First-principles data

SrY3Zn4 in P4/mmm, Zr substituting for Sr, 1 in 4 by WC (remark: doubtful: it includes the strain energy of another functional's geometry) => substitution energy -0.16 eV
CaZnIn in P-62m, (10-10) surface, 18.8 Å film by HSE06 (remark: doubtful) => work function 3.01 eV